According to r2SCAN meta-GGA, Mo3BN5 in P-3 has a maximum local magnetic moment of 0.12 Bohr magnetons, a μ0M of 0.01 T and a spin polarization ratio at the Fermi energy (absolute value) of 33 %. According to r2SCAN meta-GGA, the (10-13) surface of Mn4Co4Ni in P-3m1 has an E_vac − EF of 3.97 eV. At the r2SCAN+U level, Cd2 Fe1 Mg1 O8 Sn2 in C2/m, no. 12 (remark: the magnetic order is undecided) shows a maximum local magnetic moment of 3.48 Bohr magnetons, a μ0M of 0.00 T and a magnetic energy difference ΔE = E_other − EFM (lowest-energy other order) of -4 meV per magnetic atom. At the PET-MAD, harmonic, on a structure that the potential relaxed and DFT didn't level, Al1 H1 Te1 in P21/c, no. 14 shows a lowest Γ-point optical phonon frequency from a machine-learned potential (negative if imaginary) of 52 1/cm, a MLIP highest zone-center phonon frequency without the non-analytical correction of 1758 1/cm, a lowest phonon frequency at cell-doubling wavevectors from a machine-learning potential (negative if imaginary) of 18 1/cm, a wavenumber of the largest imaginary mode from a machine-learned force field (written as negative, 0 if absent) of 0 1/cm, an upper limit of the phonon spectrum predicted by an ML potential of 1800 1/cm and a first moment of the normalised phonon DOS from a machine-learned potential of 474 1/cm. According to r2SCAN meta-GGA, Sc3ZrCo3Pd4Sn4 in R3m has a crystallographic density Dx of 8.30 g cm⁻³, an atomisation energy per atom of 4.72 eV/atom and a DOS at the Fermi level of 0.414 per eV per atom. According to r2SCAN+rVV10, C1 O2 Ti4 in Pnma, no. 62 has a cell volume per atom of 10.8 A^3/atom. According to r2SCAN+rVV10, the (01-18) surface of At4 Rb3 Tl1 in R-3m, no. 166 has a surface energy σ of 0.15 J/m^2. At the r2SCAN+rVV10 level, MnS in R-3m shows a ΔEf of -1.02 eV/atom. When MnS (cubic) is measured, the formation enthalpy is -214.2 kJ/mol (298 K). At the vdW-DF3-opt2 level, Cr1 Nb2 S6 Ta9 in Pma2, no. 28 shows a ΔEf of -0.62 eV/atom. According to r2SCAN meta-GGA, Mo1 N6 Zr3 in Cmc21, no. 36 has a ΔEf of -1.38 eV/atom. At the r2SCAN+U level, Al1 Cu3 La1 O12 Re1 Tc2 in P-1, no. 2 shows a cell volume per atom of 10.5 A^3/atom. According to r2SCAN meta-GGA, B3O3N in R32 has a crystallographic density Dx of 2.35 g cm⁻³, a formation energy ΔEcp relative to the most competing phases of 95 meV/atom and an atomisation energy per atom of 6.67 eV/atom. At the r2SCAN meta-GGA level, Ba5 Ge1 N2 in P21/m, no. 11 shows a cell volume per atom of 35.5 A^3/atom. At the HSE06 hybrid DFT level, B6 Ca2 O11 in P4bm, no. 100 shows a calculated direct band gap of 8.73 eV. According to r2SCAN+rVV10, C1 Te1 Ti3 in P4/nmm, no. 129 has a crystallographic density Dx of 6.15 g cm⁻³, a formation energy ΔEcp relative to the most competing phases of 299 meV/atom, an atomisation energy per atom of 5.51 eV/atom and a DOS at the Fermi level of 0.63 per eV per atom. At the r2SCAN meta-GGA level, Ag3 Hf1 in Pmmn, no. 59 shows a ΔEf of 0.03 eV/atom. According to r2SCAN meta-GGA, Al4 Lu1 Mn2 in I4/mmm, no. 139 has a magnetization M of 0.00 μB/atom. According to r2SCAN+rVV10, N1 O1 Sb1 Th2 in I-4m2, no. 119 has a shear modulus G of 52 GPa and a modulus of elasticity of 134 GPa. According to r2SCAN meta-GGA, the (1 1 0) surface of Al1 B1 Mn3 in Pm-3m, no. 221 has a surface energy σ of 1.94 J/m^2. According to r2SCAN meta-GGA, the (1 0 0) surface of Al6 Co5 Mn1 in Cmmm, no. 65 has a surface energy σ of 2.08 J/m^2. At the r2SCAN+rVV10 level, Ca1 Pb2 Sn1 Te4 in P4/mmm, no. 123 shows a crystallographic density Dx of 6.78 g cm⁻³, a formation energy ΔEcp relative to the most competing phases of 10 meV/atom and an atomisation energy per atom of 3.53 eV/atom. At the r2SCAN meta-GGA level, Fe3 Lu2 Mo1 in P63/mmc, no. 194 shows a calculated Eg of 0.00 eV. At the r2SCAN+rVV10 level, the (011) surface of ZnGeSb2 in Pmma shows an E_vac − EF of 4.22 eV. According to r2SCAN+rVV10, Ac1 As1 in Fm-3m, no. 225 has a crystallographic density Dx of 7.59 g cm⁻³ and an atomisation energy per atom of 5.23 eV/atom.